Simulation summary

B3LYP run on rock-salt CsF (Fm-3m), on the r2SCAN structure finished: calculated direct band gap = 7.89 eV